Calculated properties

Within r²SCAN+U+rVV10, Ni2TiRuCl12 (space group P312) is found to have a mass per unit volume of 3.20 g/cm³ and a formation energy ΔEcp relative to the most competing phases of 7 meV/atom.
Within r2SCAN, Li2Sc3P3S (space group P3m1) is found to have a mass per unit volume of 2.88 g/cm³, a formation energy ΔEcp relative to the most competing phases of 43 meV/atom and a density of states at the Fermi energy of 0.09 per eV per atom.